Simulation summary

* tetragonal CaFeNiSi2 [I-4m2], biaxial ε_∥ = -3%, (001) plane: LDA density of states N(E) averaged over approximately E_F ± 0.2 eV 0.453 states/eV per atom
* tetragonal YRh2GaGe [P4/nmm]: r²SCAN density of states N(E) averaged over approximately E_F ± 0.2 eV 0.585 states/eV per atom
* tetragonal ScRhIn5 [P4/mmm]: v2-sregTM density of states N(E) averaged over approximately E_F ± 0.2 eV 0.323 states/eV per atom
* tetragonal RhPdNi2Ge2 [P4mm], ε = +1.5% along [100], all other strain components zero: LAK density of states N(E) averaged over approximately E_F ± 0.2 eV 0.392 states/eV per atom
* orthorhombic VRe [Imma]: HSE03 density of states N(E) averaged over approximately E_F ± 0.2 eV 0.395 states/eV per atom, average Fermi velocity 6.598 10⁵ m/s, G_Hill 163.2 GPa, E_Hill 417.2 GPa, polycrystalline Poisson's ratio ν (Hill average) 0.279, isotropic aggregate V_P 6.078 km s⁻¹
* tetragonal Zr3Se2 [I4/mmm], 4.5 GPa: r2SCAN+D3(BJ) density of states N(E) averaged over approximately E_F ± 0.2 eV 0.364 states/eV per atom
* trigonal AlScPt2Ga2 [P-3m1]: r²SCAN density of states N(E) averaged over approximately E_F ± 0.2 eV 0.381 states/eV per atom
* TiTa5Ge3 [R3], +1.6% biaxial strain in the (0001) plane, other dimensions held: GGA-PBEsol density of states N(E) averaged over approximately E_F ± 0.2 eV 0.483 states/eV per atom, E(ε) − E(0) 8.843 meV atom⁻¹, average in-plane stress (σ_xx + σ_yy)/2 (tensile > 0) 4.900 GPa
* Mn5CoPd3Pt [P4mm]: HSE06 density of states N(E) averaged over approximately E_F ± 0.2 eV 0.161 states/eV per atom, electron spin polarization in an energy window around E_F 8.54 %, maximum local spin moment 4.357 Bohr magnetons
* hexagonal bismuth monotelluride (BiTe) [P63/mmc]: r²SCAN (remark: doubtful) density of states N(E) averaged over approximately E_F ± 0.2 eV 0.820 states/eV per atom, energy difference ΔE vs. the rock salt (B1) structure 188.3 meV atom⁻¹
* PtP2O2 [R-3m]: r2SCAN+rVV10 density of states N(E) averaged over approximately E_F ± 0.2 eV 0.225 states/eV per atom
* NiAs-type AlP [P63/mmc], -2.25% biaxial strain in the (11-20) plane: MN15-L density of states N(E) averaged over approximately E_F ± 0.2 eV 0.067 states/eV per atom
* hexagonal Hf4C2GeZn [P-6m2]: optB88-vdW density of states N(E) averaged over approximately E_F ± 0.2 eV 0.436 states/eV per atom
* orthorhombic Ta2W3N5 [Amm2], biaxial ε_∥ = +1%, (001) plane: r²SCAN density of states N(E) averaged over approximately E_F ± 0.2 eV 0.396 states/eV per atom, E(ε) − E(0) 5.075 meV atom⁻¹, average in-plane stress (σ_xx + σ_yy)/2 (tensile > 0) 7.716 GPa
* tetragonal AgCo4 [I4/m], under biaxial strain of +3% in the (001) plane, other dimensions fixed: GGA-PBEsol density of states N(E) averaged over approximately E_F ± 0.2 eV 1.041 states/eV per atom, electron spin polarization in an energy window around E_F -69.52 %, maximum local spin moment 1.702 Bohr magnetons, magnetocrystalline anisotropy energy (positive for an easy axis) 0.037 meV atom⁻¹, volumetric magnetocrystalline anisotropy K_mc (positive for easy axis, negative for easy plane) 0.477 MJ/m³, m_L (most magnetic element) 0.091 Bohr magnetons
* Ir8Si [I4/mmm], on the lattice of Ni8Si: HSEsol density of states N(E) averaged over approximately E_F ± 0.2 eV 0.609 states/eV per atom
* tetragonal zirconium monosulfide (ZrS) [P4/nmm]: GGA-PBEsol density of states N(E) averaged over approximately E_F ± 0.2 eV 0.590 states/eV per atom, average Fermi velocity 5.669 10⁵ m/s
* zincblende vanadium(II) sulfide: GGA-PBEsol density of states N(E) averaged over approximately E_F ± 0.2 eV 0.682 states/eV per atom, average Fermi velocity 3.334 10⁵ m/s, electron spin polarization in an energy window around E_F 22.52 %, maximum local spin moment 1.865 Bohr magnetons, E − E(Pnma) 455.1 meV atom⁻¹
* tetragonal AgInSn [P4mm], 4 GPa: LDA density of states N(E) averaged over approximately E_F ± 0.2 eV 0.406 states/eV per atom
* tetragonal LaFeIrGa2 [I-4m2], keeping the LaFeIrSi2 lattice: r²SCAN density of states N(E) averaged over approximately E_F ± 0.2 eV 0.650 states/eV per atom, electron spin polarization in an energy window around E_F -6.08 %, maximum local spin moment 2.631 Bohr magnetons
* Ca2MnBiO6 [C2/m]: r²SCAN density of states N(E) averaged over approximately E_F ± 0.2 eV 0.187 states/eV per atom, electron spin polarization in an energy window around E_F 4.20 %, maximum local spin moment 2.931 Bohr magnetons
* cubic TlHgBr3 [Pm-3m]: LDA (VWN) density of states N(E) averaged over approximately E_F ± 0.2 eV 0.175 states/eV per atom
* tetragonal ordered Hf0.5Zr0.5CoNiZn [P-4m2]: WC density of states N(E) averaged over approximately E_F ± 0.2 eV 0.758 states/eV per atom
* tetragonal Au5AgP [P4/mmm]: TASK density of states N(E) averaged over approximately E_F ± 0.2 eV 0.287 states/eV per atom